Calculated properties

ωB97X-D3(BJ) gives the reactant complex of the gas-phase silylation Cu(dmap)2 + SiH2Cl2 → Cu(SiHCl2)(dmap) + Hdmap (doublet; Hdmap: 1-dimethylamino-2-propanol, dmap: 1-dimethylamino-2-propoxide) an entropy at 298 K and 1 bar relative to the separated reactants of -186.6 J/(mol K), a Cu-Cl distance (additional bond between the two reactants) of 2.61 Å, a Cu-Cl Mayer bond order (additional bond between the two reactants) of 0.27, a O-Si distance (additional bond between the two reactants) of 1.90 Å, a O-Si Mayer bond order (additional bond between the two reactants) of 0.56 and a total Hirshfeld charge on the first reactant's atoms of 0.33 e.
ωB97X-D3(BJ) predicts that the reactant complex of the gas-phase ligand exchange Cu(iPr-amd) + TiCl4 → CuCl + Ti(iPr-amd)Cl3 (singlet; iPr-amd: N,N'-diisopropylacetamidinate) has an entropy at 298 K and 1 bar relative to the separated reactants of -174.5 J/(mol K), a Cu-Ti distance (additional bond between the two reactants) of 2.62 Å, a Cu-Ti Mayer bond order (additional bond between the two reactants) of 0.38 and a total Hirshfeld charge on the first reactant's atoms of 0.08 e.
ωB97X-D3(BJ) predicts that the product complex of the gas-phase ligand exchange CoCl2 + Al(N(CH3)2)3 → Co(N(CH3)2)Cl + Al(N(CH3)2)2Cl (total spin 3/2) has an entropy at 298 K and 1 bar relative to the separated reactants of -170.8 J/(mol K), a Co-N distance (additional bond between the two reactants) of 2.00 Å, a Co-N Mayer bond order (additional bond between the two reactants) of 0.58, a total Hirshfeld charge on the first reactant's atoms of -0.20 e and a net spin population on the first reactant's atoms of 2.75.
ωB97X-D3(BJ) predicts that the product complex of the gas-phase ligand exchange RuF5 + SiH3N(CH3)2 → Ru(N(CH3)2)F4 + SiH3F (total spin 3/2) has an entropy at 298 K and 1 bar relative to the separated reactants of -153.9 J/(mol K), a F-Si distance (additional bond between the two reactants) of 2.56 Å, a F-Si Mayer bond order (additional bond between the two reactants) of 0.12, a total Hirshfeld charge on the first reactant's atoms of -0.45 e and a net spin population on the first reactant's atoms of 2.14.